First-principles data

We ran DFT (PBE) on Sc6InAlN8 (Pmmm) and found that its lattice parameter along the a axis is 3.183 Å, its cell parameter along the b axis is 6.340 Å and its lattice parameter c is 9.036 Å.

When MnZnF2Cl2 (Cmmm) is calculated with PET-OMat-S (machine-learned potential), the min. optical phonon freq. at Γ (imag. as negative) is 74.40 cm⁻¹.

When SrCaH4 (Pmc21) is calculated with BLYP+D3(BJ), the formation energy per atom is -0.87 eV/atom.

When an ultrathin sheet of ordered InTe0.5Se0.5 (Cm) (number of layers: 1) is calculated with HSE06@PBE, the CBM depth below vacuum is 3.96 eV.

We ran PBE+D3(BJ) on Bi substituting for Se (site 1 of 3) in NbWSSe3 (P3m1) (1 in 12) and found that its electronic DOS in a window of about ±0.4 eV centered on the Fermi energy is 0.322 states/eV per atom.

When Sc2TiSiO7 (Cm) is calculated with DFT (PBE) (remark: doubtful: it includes the strain energy of another functional's geometry), the formation energy per atom is -3.19 eV/atom.

When ordered BSi6.5Sn7.5 (P1) (dopants far apart) is calculated with DFT-LDA (remark: doubtful: it includes the strain energy of another functional's geometry), the energy of the pair relative to the two isolated defects is 0.018 eV.

We ran DFT (PBE) on the (11-20) facet of In4AlP3As2 (R3m) (8.2-Å-thick slab) and found that its ionization potential (IP) is 5.06 eV.

When the (100) surface of InGaN2 (Pmn21) (10.0 Å film) is calculated with PET-MAD-S 1.6 (machine-learned potential), the γ_surf is 1.43 J m⁻².

When the (11-20) facet of CoRhAl (P3m1) (5.4-Å-thick slab) is calculated with AM05, the net magnetic moment μ is 0.59 Bohr magnetons per atom.

We ran GFN1-xTB (tight binding) on a neutral vacant Se site (site 2 of 5) in W2Mo2S3Se5 (Pm) (24-atom supercell) and found that its calculated largest energy gap near the Fermi level is 0.523 eV and its calculated energy separation between the highest filled and lowest empty states is 0.523 eV.

We ran RPBE on the neutral O interstitial in Zr3CN (R-3) (30-atom supercell, elemental reference states) (remark: doubtful: it includes the strain energy of another functional's geometry) and found that its defect formation energy is -5.07 eV.